isolated neutral H–Sn atom pair, lowest electronic state found, head-on collision, by centre-of-mass energy / scalar-relativistic r2SCAN (remark: not checked against measurements) / distance of closest approach (at 1 eV) 1.234 Å / distance of closest approach (at 3 eV) 1.151 Å / distance of closest approach (at 10 eV) 0.982 Å / distance of closest approach (at 30 eV) 0.766 Å / distance of closest approach (at 100 eV) 0.527 Å / distance of closest approach (at 300 eV) 0.3547 Å
scission of surface-bound CHNH into surface-bound CH and NH on Pt(111) / harmonic transition-state theory on RPBE//rev-vdW-DF2 / log10 of the forward rate constant in s⁻¹ (200 °C) -7.2 / log10 of the forward rate constant in s⁻¹ (300 °C) -3.7 / log10 of the forward rate constant in s⁻¹ (400 °C) -1.3 / log10 of the backward rate constant in s⁻¹ (300 °C, per site at unit coverages) -5.1
Ru(0001), with a full layer of H in fcc hollows, C atom (in CH4, which has no bond to the surface; bonded to 4 H) of reacted CH3 (turned into CH4 (with H from the slab, with no bond to the surface)), coverage 0.99 per nm² / r2SCAN on r2SCAN+rVV10 geometries (remark: other products may be lower) / Bader charge of C (ground state) -0.08 e / Bader charge of C (with the core hole, counting its charge) -1.15 e / adsorbate's gain of Bader electrons with the core hole (which overstates the charge transfer) 0.13
clean TiN(100), bis(tert-butylimido)bis(dimethylamido)molybdenum adsorbed on a full inhibitor layer of trimethoxy(propyl)silane (bound by Si(nPr)(OMe)3 → SiC5H13O2* + CH3O*; 1.7 per nm²), 1.78 nm² cell / rev-vdW-DF2//r2SCAN+rVV10 (remark: not checked against measurements; its electronic state is in doubt) / molecular adsorption energy (negative if bound) -0.61 eV
Si0.5Ge0.5(100), with OH on each dimer's Si and H on its Ge, on alternate sides of the row, reaction OH* + BuSH → SBu* + H2O (BuSH = butanethiol), 1.22 nm² cell / HSE06-D3(BJ)//r2SCAN+rVV10 (remark: r2SCAN+rVV10 missed its lab check on barriers; one random arrangement of the alloy) / activation barrier (from the adsorbed state) 1.36 eV / transition-state energy (relative to the separated reactants) 0.62 eV
amorphous SiO2 surface with an OH density of 4.1 nm⁻², tricarbonyl(trimethylenemethane)ruthenium adsorbed on a full inhibitor layer of pivalic acid (bound by tBuCOOH + OH* → C5H9O2* + H2O; 2.8 per nm²), less one molecule per cell,, 1.45 nm² cell / transition-state theory on HSE06-D3(BJ)//r2SCAN+rVV10 (remark: not checked against measurements; one patch of a glass that a learned potential made; the slab has a lower form; with estimated vibrations) / Arrhenius activation energy of molecular desorption (250 °C) 0.64 eV / log10 of the rate constant of molecular desorption in s⁻¹ (150 °C) 9.9 / log10 of the rate constant of molecular desorption in s⁻¹ (250 °C) 11.4 / log10 of the rate constant of molecular desorption in s⁻¹ (350 °C) 12.4
cubic hafnium(III) nitride (HfN) [Fm-3m, cubic], vacancy-mediated Ag diffusion, on Hf's site, paired with a vacancy of Hf / optB86b-vdW on r2SCAN geometries (remark: the same calculation in r2SCAN missed its lab check) / activation energy of diffusion at a fixed vacancy concentration 3.61 eV
cubic PdAl (110) surface [P213, cubic], outer planes as cut: Al/Al/AlPd/Pd at depths of 0.0/0.4/1.1/1.8 Å / optB88-vdW//rev-vdW-DF2 (remark: not checked against measurements) / surface energy (at mid-range chemical potentials) 1.7 J/m2
gas-phase dissociative ionization e⁻ + ReO2(NMe2) → ReO(NMe2) + O⁺ + 2 e⁻ / ωB97M-V//ωB97X-D3(BJ) (remark: not checked against measurements) / thermochemical threshold energy at 0 K 20.90 eV
In2O3 (Ia-3) doped on In sites at an atomic ratio Zr/(Zr + In) = 6.25% (1.9×10²¹ cm⁻³), periodic array of neutral dopants, site beside 6 O, at the undoped r2SCAN lattice, site symmetry 2, no spin-orbit coupling / LAK on r2SCAN geometries (remark: not checked against measurements; another form is close in energy, and other methods may prefer it) / number of free electrons per dopant 1
cubic Al2Y [Fd-3m, cubic], native Y interstitial / r2SCAN (remark: this method missed its lab check on diffusion in compounds; its lowest form is Y on Al's site plus Al interstitial; a lower path may exist) / migration barrier 1.53 eV / activation energy of diffusion, formation plus migration (stoichiometric crystal at 300 °C) 6.63 eV / migration barrier counted from the lowest metastable state on its path 0.21 eV
amorphous form of In2O3, O atom (bonded to 4 In; 3.06 Å from the defect) at an O vacancy (charge 0; the missing O was bonded to 4 In; nearest metals In at 1.8 Å, In at 2.0 Å, In at 2.6 Å, In at 3.0 Å and In at 3.7 Å) / r2SCAN (remark: such values missed their lab check; a learned potential made the glass; it may ionize in a larger cell) / quadrupole coupling C_Q of ¹⁷O -3.06 MHz / field-gradient asymmetry η 0.87
SiH2Cl2 adsorbed on Si/Ti-terminated C54-TiSi2(131) (axes a < b < c) / detailed balance with unit sticking on r2SCAN+rVV10//rev-vdW-DF2 (remark: the same calculation in rev-vdW-DF2 missed its lab check on binding energies; some starts fell apart, so it may be short-lived) / log10 of the desorption rate constant in s⁻¹ (200 °C) -1.0 / log10 of the desorption rate constant in s⁻¹ (300 °C) 2.0 / log10 of the desorption rate constant in s⁻¹ (400 °C) 4.1
(111)-cut slab of cubic ZrO2 (P-43m) with 5 cationic layers and vacuum on both sides, with 4 H2O taken up on each face per 45 Å² cell / r2SCAN+rVV10 (remark: not checked against measurements; the film left that phase as it relaxed, and what it became depends on the search; some molecules are loosely bound and turn easily; sensitive to the arrangement of H) / mean bond length in cation layer 1 (counted from the face with the higher vacuum level) 2.127 Å / mean bond length in cation layer 2 (counted from the face with the higher vacuum level) 2.136 Å / mean bond length in cation layer 3 (counted from the face with the higher vacuum level) 2.148 Å / mean bond length in cation layer 4 (counted from the face with the higher vacuum level) 2.150 Å / mean bond length in cation layer 5 (counted from the face with the higher vacuum level) 2.131 Å
the gas-phase dissociative ionization e⁻ + GeCl3 → GeCl2 + Cl⁺ + 2 e⁻ / ωB97M-V//ωB97X-D3(BJ) (remark: not checked against measurements) / thermochemical threshold energy at 0 K 14.87 eV
gaseous PbBr⁻, triplet, anion of: lead monobromide / r2SCAN-D4//ωB97X-D3(BJ) (remark: the singlet is spin-contaminated, so the true gap is probably about twice this) / electronic energy of the singlet relative to the triplet 0.22 eV
reaction of SiF3(CH2CH2SiH3) with H2O in water to give SiH3(CH2CH3) and SiF3(OH), undissociated molecules at 1 mol/L in pure water, no explicit solvent / LC-ωPBE-D3(BJ)/SMD//B3LYP-D4 (remark: checked against only a few measurements) / Gibbs energy of reaction at 25 °C -86.6 kJ/mol
wurtzite-structure GaN with 8.33% of its cation sites occupied by Y, (0001) film at -3% biaxial strain, one quasi-random Ga44Y4N48 cell / PBEsol (remark: not checked against measurements) / lattice constant a 3.139 Å / lattice constant c 5.324 Å
orthorhombic titanium monosilicide (TiSi) [Pnma, orthorhombic], freestanding 0.75-nm-thick (001)-oriented thin film, 12 atomic layers, both faces Si/Ti-terminated and cut 1.13 Å above the next Si/Ti layer / PBEsol on rescaled r2SCAN geometries (remark: this method missed its lab check on elements' work functions) / work function 3.95 eV
product complex of the gas-phase protolysis RuCp2 + N2H4 → Ru(NH2NH)Cp + CpH, singlet / r2SCAN-D4//ωB97X-D3(BJ) (remark: not checked against measurements) / enthalpy at 298 K relative to the separated reactants 93.0 kJ/mol
monoclinic YAl3N4 [Cm, monoclinic], substitutional Mo on the Y site, an ordered alloy / HSE06 / zero phonon line (hole capture at charge +1) 1.92 eV / relaxation energy (hole capture at charge +1) 0.73 eV / mean phonon energy (hole capture at charge +1) 81 meV / lower bound on the Huang Rhys factor (hole capture at charge +1) 9.0 / classical barrier to nonradiative capture (hole capture at charge +1) 0.49 eV / emission peak if radiative (hole capture at charge +1) 1.19 eV
amorphous In-Ga-Zn oxide (In:Ga:Zn = 2:1:1), O atom (bonded to 3 In and 1 Ga; to 4 In without the defect; 2.92 Å from the defect) at an O vacancy holding one H (charge +1; as H on metal; the missing O was bonded to 1 In, 1 Ga and 1 Zn; nearest metals Zn at 1.7 Å, In at 2.1 Å, Ga at 2.5 Å, Ga at 3.0 Å and Zn at 3.6 Å) / r2SCAN (remark: such values missed their lab check; a learned potential made the glass; includes a lasting rearrangement of the glass) / quadrupole coupling C_Q of ¹⁷O 3.61 MHz / field-gradient asymmetry η 0.63
NbCl5 adsorbed on Ir(111)-(2×2)-O with 0.25 ML O in fcc hollows, coverage 0.98 per nm², intact / rev-vdW-DF2 (remark: partly dissociated, with a bond stretched by over 18%; at best metastable, as a reacted form is lower in r2SCAN+rVV10; a bond of the surface opens) / shortest bond from adsorbate Nb to surface O 1.82 Å
gas-phase dissociation IrCp(CO)(NMe3)⁺ → IrCp(NMe3) + CO⁺ / ωB97M-V//ωB97X-D3(BJ) (remark: not checked against measurements) / dissociation energy at 0 K 11.05 eV